## KNa2YCl6 [R3]
LDA results
enthalpy of formation: -2.24 eV/atom

## MgBeCd4Se2Te4 [C2], +2% uniaxial strain along [010]
HSE results
calculated direct gap Eg,dir: 1.709 eV

## Mg2Hf2AsP3 [Pm], at 3 GPa
HSE results
mean atomic volume: 18.6 Å3/atom

## Cs2Cu2SSe [Amm2]
r²SCAN results
enthalpy of formation: -0.89 eV/atom